{"compound": "bare monoclinic ZrO2(-111)", "system": "ordered monolayer of the alcohol C12H26O (R-OH → RO* + H*, R = dodecyl, H* on a surface anion), 2.25 molecules per nm², 1 per cell", "method": "optB88-vdW on rev-vdW-DF2 geometries", "remark": "not checked against measurements", "reaction energy per molecule relative to the uncoated surface and gas-phase molecules (negative = favorable) [eV]": -2.78}
{"compound": "bare Mo(110)", "system": "ordered monolayer of the thiol C12H26S (R-SH → RS* + ½ H2, R = dodecyl), 4.77 molecules per nm², 1 per cell", "method": "r2SCAN+rVV10 on rev-vdW-DF2 geometries", "remark": "not checked against measurements", "reaction energy per molecule relative to the uncoated surface and gas-phase molecules (negative = favorable) [eV]": -3.60, "work function of the surface without the monolayer [eV]": 4.76}
{"compound": "bare (0001) surface of α-Al2O3", "system": "ordered monolayer of the phosphonic acid C11H23O3P (R-PO(OH)2 → RPO3H* + H*, R = undec-10-enyl, H* on a surface anion), coverage 2.56 molecules nm⁻², 1 per surface cell", "method": "r2SCAN+rVV10 on rev-vdW-DF2 geometries", "remark": "not checked against measurements; protons moved, so the layer isn't quite the equation's product; includes a rearrangement of the surface", "reaction energy per molecule relative to the uncoated surface and gas-phase molecules (negative = favorable) [eV]": -5.30}
{"compound": "bare Ag(111) substrate", "system": "ordered monolayer of the phosphonic acid C8H19O3P (R-PO(OH)2 → RPO3H* + ½ H2, R = octyl), coverage 3.97 molecules nm⁻², 2 per surface cell", "method": "rev-vdW-DF2", "remark": "not checked against measurements", "reaction energy per molecule relative to the uncoated surface and gas-phase molecules (negative = favorable) [eV]": -1.70, "grafting energy per unit area from the vapour onto the ungrafted surface (negative = favourable) [eV/nm²]": -6.8, "work function of the surface without the monolayer [eV]": 4.80}
{"compound": "bare W(110) substrate", "system": "ordered monolayer of the carboxylic acid C7H6O2 (R-COOH → RCOO* + ½ H2, R = phenyl), coverage 4.04 molecules nm⁻², 2 per surface cell", "method": "r2SCAN+rVV10 on rev-vdW-DF2 geometries", "remark": "not checked against measurements", "reaction energy per molecule relative to the uncoated surface and gas-phase molecules (negative = favorable) [eV]": -2.63, "work function of the surface without the monolayer [eV]": 5.02}
{"compound": "bare rutile SnO2(110)", "system": "ordered monolayer of the thiol C4H10S (R-SH → RS* + H*, R = butyl, H* on a surface anion), coverage 2.33 molecules nm⁻², 1 per surface cell", "method": "r2SCAN+rVV10 on rev-vdW-DF2 geometries", "remark": "not checked against measurements; sensitive to the slab's thickness", "reaction energy per molecule relative to the uncoated surface and gas-phase molecules (negative = favorable) [eV]": -2.54}
{"compound": "2×1 reconstruction of Si(100) with one H at each end of every dimer", "system": "ordered monolayer of the alkene C8H7F9 (Si-H* + R-CH=CH2 → Si-CH2CH2R*, R = 1H,1H,2H,2H-perfluorohexyl), coverage 2.26 molecules nm⁻², 2 per surface cell", "method": "rev-vdW-DF2", "remark": "not checked against measurements", "reaction energy per molecule relative to the uncoated surface and gas-phase molecules (negative = favorable) [eV]": -1.88, "grafting energy per unit area from the vapour onto the ungrafted surface (negative = favourable) [eV/nm²]": -4.2}
{"compound": "bare Ru(0001)", "system": "ordered monolayer of the alkyne C14H26 (R-C≡CH → RCC* + ½ H2, R = dodecyl), 5.29 molecules per nm², 1 per cell", "method": "optB88-vdW on rev-vdW-DF2 geometries", "remark": "not checked against measurements", "reaction energy per molecule relative to the uncoated surface and gas-phase molecules (negative = favorable) [eV]": -3.54}
{"compound": "bare Au(111) substrate", "system": "ordered monolayer of the alkyne C10H18 (R-C≡CH → RCC* + ½ H2, R = octyl), coverage 4.58 molecules nm⁻², 1 per surface cell", "method": "rev-vdW-DF2", "remark": "not checked against measurements; without the herringbone reconstruction", "reaction energy per molecule relative to the uncoated surface and gas-phase molecules (negative = favorable) [eV]": -0.42, "grafting energy per unit area from the vapour onto the ungrafted surface (negative = favourable) [eV/nm²]": -1.9, "work function of the surface without the monolayer [eV]": 5.44}
{"compound": "bare m-HfO2(-111) surface", "system": "ordered monolayer of the thiol C18H38S (R-SH → RS* + H*, R = octadecyl, H* on a surface anion), coverage 4.58 molecules nm⁻², 2 per surface cell", "method": "r2SCAN+rVV10 on rev-vdW-DF2 geometries", "remark": "not checked against measurements; protons moved, so the layer isn't quite the equation's product", "reaction energy per molecule relative to the uncoated surface and gas-phase molecules (negative = favorable) [eV]": -2.79}
{"compound": "bare wurtzite ZnO(10-10)", "system": "ordered monolayer of the phosphonic acid C18H39O3P (R-PO(OH)2 → RPO3H* + H*, R = octadecyl, H* on a surface anion), coverage 2.39 molecules nm⁻², 2 per surface cell", "method": "rev-vdW-DF2", "remark": "not checked against measurements; protons moved, so the layer isn't quite the equation's product", "reaction energy per molecule relative to the uncoated surface and gas-phase molecules (negative = favorable) [eV]": -4.57, "grafting energy per unit area from the vapour onto the ungrafted surface (negative = favourable) [eV/nm²]": -10.9}
{"compound": "bare Cu(100) substrate", "system": "ordered monolayer of the carboxylic acid C5H10O2 (R-COOH → RCOO* + ½ H2, R = butyl), coverage 4.51 molecules nm⁻², 2 per surface cell", "method": "BEEF-vdW on rev-vdW-DF2 geometries", "remark": "not checked against measurements", "reaction energy per molecule relative to the uncoated surface and gas-phase molecules (negative = favorable) [eV]": -0.85, "work function of the surface without the monolayer [eV]": 4.73}
{"compound": "clean TiO2 anatase (101)", "system": "ordered monolayer of the thiol C12H23F3S (R-SH → RS* + H*, R = 12,12,12-trifluorododecyl, H* on a surface anion), coverage 3.45 molecules nm⁻², 2 per surface cell", "method": "optB88-vdW on rev-vdW-DF2 geometries", "remark": "not checked against measurements; protons moved, so the layer isn't quite the equation's product", "reaction energy per molecule relative to the uncoated surface and gas-phase molecules (negative = favorable) [eV]": -2.21}
{"compound": "bare Ta(110) substrate", "system": "ordered monolayer of the phosphonic acid C12H27O3P (R-PO(OH)2 → RPO3* + H2, R = dodecyl), coverage 5.21 molecules nm⁻², 2 per surface cell", "method": "optB88-vdW on rev-vdW-DF2 geometries", "remark": "not checked against measurements", "reaction energy per molecule relative to the uncoated surface and gas-phase molecules (negative = favorable) [eV]": -5.01}
{"compound": "bare m-WO3(001) surface", "system": "ordered monolayer of the carboxylic acid C12H24O2 (R-COOH → RCOO* + H*, R = undecyl, H* on a surface anion), coverage 1.84 molecules nm⁻², 1 per surface cell", "method": "r2SCAN+rVV10 on rev-vdW-DF2 geometries", "remark": "not checked against measurements; protons moved, so the layer isn't quite the equation's product", "reaction energy per molecule relative to the uncoated surface and gas-phase molecules (negative = favorable) [eV]": -2.12}
{"compound": "uncoated AlN(10-10) substrate", "system": "ordered monolayer of the thiol C18H38S (R-SH → RS* + H*, R = octadecyl, H* on a surface anion), coverage 4.32 molecules nm⁻², 2 per surface cell", "method": "BEEF-vdW on rev-vdW-DF2 geometries", "remark": "not checked against measurements", "reaction energy per molecule relative to the uncoated surface and gas-phase molecules (negative = favorable) [eV]": -3.89}